Calculated properties

SiH₃ on θ = 0.25 ML O (fcc hollows, 2×2) on Ir(111), intact molecule, surface coverage 0.98 nm^-2 / r2SCAN+rVV10 (remark: not checked against measurements; at best metastable, as a reacted form is lower in r2SCAN+rVV10) / adsorption energy, negative when adsorption is favourable -2.87 eV